First-principles data

TASK on r2SCAN geometries predicts that BAs (space group F-43m) doped with 5.7×10²⁰ cm⁻³ Ge occupying 1.56% of the As sublattice (periodically repeated neutral dopants, lattice constants fixed at the undoped r2SCAN values, no SOC) (remark: not checked against measurements) has an rms hole–defect scattering matrix element of the dopant multiplied by supercell volume Ω, for q = 0.57 Å⁻¹ at 0.35 eV from the valence band maximum of 34 eV Å³.